According to hybrid DFT (HSE06), N on O's site near the interface of amorphous HfO2 on amorphous SiO2 (1.3 Å into the amorphous HfO2 from interface 1, at a site bonded to 3 Hf) (remark: one site in one model; includes a wider rearrangement of the stack; not converged with the cell's size; an unsure charge correction; this method missed its lab check) has a +5/+2 trap level above the valence band edge of amorphous HfO2 of 1.65 eV, an energy from the +5/+2 transition level up to the amorphous HfO2 CBM of 3.91 eV, a +5/+2 trap level above the valence band edge of amorphous SiO2 of 2.46 eV and an energy from the +5/+2 transition level up to the amorphous SiO2 CBM of 5.01 eV.

According to DFT (r2SCAN), O_i point defect near the interface of a-HfO2 on a-Al2O3 (within the a-Al2O3 film, 1.9 Å away from interface no. 1, (1 Al, 2 Hf)-coordinated at net charge +2, (2 Al, 1 Hf)-coordinated at net charge -2) (remark: one site in one model; the defect moves or rebonds away from this site; not converged with the cell's size; its depth differs with its charge; the same calculation in HSE06 missed its lab check) has a 0/-2 trap level above the valence band edge of amorphous HfO2 of 1.63 eV.

According to HSE06+D3(BJ), substitutional S on the O site near the interface of amorphous HfO2 on monolayer MoS2 (within a-HfO2, 5.5 Å beyond interface 2, first shell of 3 Hf) (remark: one site in one model; not converged with the cell's size; its depth differs with its charge; this method missed its lab check) has a +2/0 trap level above the valence band edge of amorphous HfO2 of 2.65 eV and an energy from the +2/0 transition level up to the amorphous HfO2 CBM of 2.90 eV.

According to HSE06+D3(BJ), an O vacancy near the a-HfO2/monolayer-WS2 interface (within a-HfO2, 5.1 Å beyond interface 2, first shell of 3 Hf) (remark: one site in one model; one charge is only metastable; the defect moves or rebonds away from this site; not converged with the cell's size; a lower structure may be missing; this method missed its lab check) has a +2/0 trap level above the valence band edge of amorphous HfO2 of 5.09 eV and an energy from the +2/0 transition level up to the amorphous HfO2 CBM of 0.47 eV.

At the hybrid DFT (HSE06) level, O vacancy in the vicinity of the a-In2O3/a-HfO2 interface (within a-In2O3, 3.7 Å beyond interface 1, first shell of 3 In) (remark: one site in one model; one charge is only metastable; the glass itself may hold the carrier; a lower structure may be missing; this method missed its lab check) shows a +2/0 trap level above the valence band edge of amorphous HfO2 of 2.31 eV and an energy from the +2/0 transition level up to the amorphous HfO2 CBM of 3.25 eV.